At the DFT (PBE) level, NaCoAsO4 in P21, monoclinic shows a theoretical direct gap Eg^dir of 1.20 eV.
According to r2SCAN+rVV10, Ir2S3 (diiridium trisulfide) in Pbcn, orthorhombic has a theoretical direct gap Eg^dir of 1.15 eV.